Formula & Case & Theory & Remark & Result \\
\hline
gas-phase reaction Zr(MeCp)(OiPr)3 → Zr(MeCp)H(OiPr)2 + Me2CO & - & r2SCAN-D4//PBE0-D3(BJ) & not checked against measurements & 298 K reaction enthalpy 206.1 kJ mol⁻¹ \\
the gas-phase reaction Al(CH3O)Cl2 → AlCl2 + CH3O & - & r2SCAN-D4//PBE0-D3(BJ) & not checked against measurements & ΔH$_{r}$(T = 298 K) 438.8 kJ mol⁻¹ \\
gas-phase reaction Si(CH3)3(N(CH3)2) + Si(O)(OSiH3)3 → Si(CH3)3(N(CH2)(CH3)) + Si(OH)(OSiH3)3 & second reactant: a molecular model of a non-bridging oxygen, which is an Si-O radical; surface modeled: silica & PW6B95-D3(BJ)//ωB97X-D3(BJ) & not checked against measurements & ΔH$_{r}$(T = 298 K) -128.7 kJ mol⁻¹ \\
gas-phase reaction Co(iPr-amd)2 → Co(CH3CH(CH3)NC(CH3)NCHCH3)(iPr-amd) + CH3 & iPr-amd: N,N'-diisopropylacetamidinate & ωB97M(2)//PBE0-D3(BJ) & not checked against measurements; a ground state's spin is unsure & ΔH$_{r}$(T = 298 K) 293.6 kJ mol⁻¹ \\
gas-phase reaction SnH3(NHtBu) → SnH3(NH2) + Me2C=CH2 & - & CCSD(T)//PBE0-D3(BJ) & not checked against measurements & 298 K reaction enthalpy 63.5 kJ mol⁻¹ \\
gas-phase reaction GeF4 + H2O → GeF3(OH) + HF & - & CCSD(T)//PBE0-D3(BJ) & not checked against measurements & 298 K reaction enthalpy 8.7 kJ mol⁻¹ \\
gas-phase reaction Bi(OEt)3 → Bi(OH)(OEt)2 + C2H4 & - & CCSD(T)//PBE0-D3(BJ) & not checked against measurements & 298 K reaction enthalpy 51.8 kJ mol⁻¹ \\
the gas-phase protolysis ZrCl4 + H2O2 → Zr(OOH)Cl3 + HCl & - & PW6B95-D3(BJ)//ωB97X-D3(BJ) & the same calculation in ωB97M-V missed its lab check on transition metals' reaction enthalpies & ΔH$_{r}$(T = 298 K) 2.8 kJ mol⁻¹ \\
gas-phase reaction Hf(N(CH3)2)4 → Hf(CH3NCH2)(N(CH3)2)2 + HN(CH3)2 & - & PBE0-D3(BJ) & not checked against measurements & ΔH$_{r}$(T = 298 K) 247.4 kJ mol⁻¹; entropy of reaction at 298 K and 1 bar 170 J/(mol K) \\
gas-phase reaction BiH2Me → BiH + CH4 & - & CCSD(T)//PBE0-D3(BJ) & not checked against measurements; spin-orbit coupling is treated only roughly & 298 K reaction enthalpy -29.0 kJ mol⁻¹ \\
gas-phase reaction Si(CH3)3(N(CH3)2) + SiH3NHSiH3 → Si(CH3)3(N(SiH3)2) + HN(CH3)2 & second reactant: a molecular model of an imide bridge; surface modeled: silicon nitride & r2SCAN-D4//ωB97X-D3(BJ) & not checked against measurements & ΔH$_{r}$(T = 298 K) -19.2 kJ mol⁻¹ \\
gas-phase reaction Mo(EtCp)(CO)2(NO) + NH3 → Mo(NH2)(CO)2(NO) + EtCpH & - & ωB97M(2)//PBE0-D3(BJ) & not checked against measurements & 298 K reaction enthalpy 235.5 kJ mol⁻¹ \\
gas-phase reaction Zr(NMe2)4 → ZrH(NMe2)3 + MeN=CH2 & - & r2SCAN-D4//PBE0-D3(BJ) & not checked against measurements & 298 K reaction enthalpy 191.7 kJ mol⁻¹ \\
the gas-phase reaction Cr(acac)3 + NH3 → Cr(NH2)(acac)2 + Hacac & acac: acetylacetonato & r2SCAN-D4//PBE0-D3(BJ) & not checked against measurements & 298 K reaction enthalpy 158.8 kJ mol⁻¹ \\
reaction of RhCl(PF3)2 with HCOOH to form Rh(HCOO)(PF3)2 and HCl in the gas phase & - & PW6B95-D3(BJ)//ωB97X-D3(BJ) & the same calculation in ωB97M-V missed its lab check on transition metals' reaction enthalpies & ΔH$_{r}$(T = 298 K) -17.1 kJ mol⁻¹ \\
gas-phase reaction Al(nPr)3 → AlH(nPr)2 + propene & - & PBE0-D3(BJ) & not checked against measurements & 298 K reaction enthalpy 124.3 kJ mol⁻¹; entropy of reaction at 298 K and 1 bar 179 J/(mol K) \\
gas-phase reaction Pt(MeCp)Me3 + H2 → Pt(MeCp)HMe2 + CH4 & - & CCSD(T)//PBE0-D3(BJ) & not checked against measurements & 298 K reaction enthalpy -66.7 kJ mol⁻¹ \\
the gas-phase oxidative addition RuH2(PF3)3 + H2 → RuH4(PF3)3 & - & r2SCAN-D4//ωB97X-D3(BJ) & the same calculation in ωB97M-V missed its lab check on transition metals' reaction enthalpies; a species has a lower, rearranged form & ΔH$_{r}$(T = 298 K) -68.1 kJ mol⁻¹ \\
gas-phase reaction SiH3F → SiHF + H2 & - & ωB97M-V//PBE0-D3(BJ) & not checked against measurements & ΔH$_{r}$(T = 298 K) 195.2 kJ mol⁻¹ \\
formation of Ti(N(CH$_{3}$)$_{2}$)Br$_{3}$ and SiH$_{3}$Br from TiBr$_{4}$ and SiH$_{3}$N(CH$_{3}$)$_{2}$ by gas-phase ligand exchange & - & r2SCAN-D4//ωB97X-D3(BJ) & not checked against measurements & ΔH$_{r}$(T = 298 K) -7.4 kJ mol⁻¹ \\
gas-phase reaction AlCl2(OEt) → AlCl2(OH) + C2H4 & - & r2SCAN-D4//PBE0-D3(BJ) & not checked against measurements & 298 K reaction enthalpy 59.2 kJ mol⁻¹ \\
the gas-phase reaction SiH2(NEt2)2 → Si(NEt2)2 + H2 & - & r2SCAN-D4//PBE0-D3(BJ) & - & 298 K reaction enthalpy 143.9 kJ mol⁻¹ \\
the gas-phase reaction POF3 → PF2O + F & - & r2SCAN-D4//PBE0-D3(BJ) & not checked against measurements & ΔH$_{r}$(T = 298 K) 571.6 kJ mol⁻¹ \\
gas-phase reaction CH3I → CH3 + I & - & r2SCAN+rVV10//PBE0-D3(BJ) & - & ΔH$_{r}$(T = 298 K) 217.8 kJ mol⁻¹ \\